Simulation summary

m-O2Zr, lanthanum dopant on a zirconium site (La_Zr), charge -1
functional: r2SCAN meta-GGA
avg. Bader charge (4 Zr sites, 3.5 Å from defect center): 2.65 e
avg. Bader charge (2 Zr sites, 3.6 Å from defect center): 2.66 e
Q_O (Bader, single atom at r = 3.6 Å from the defect centre): -1.32 e
Q_Zr (Bader, single atom at r = 4.0 Å from the defect centre): 2.64 e
Q_O (Bader, single atom at r = 4.6 Å from the defect centre): -1.35 e